Simulation summary

yttrium disilicide (001) [I4_1/amd] on molybdenum phosphide (0001) [P-6m2] by r2SCAN+rVV10 -> work of separation per unit area 4.56 J m⁻², shortest nearest-neighbor distance across the interface 2.37 angstrom, junction contact potential 0.302 eV
Ga2HV6 (space group I4/mmm, No. 139) by r²SCAN -> ΔHf -0.26 eV atom⁻¹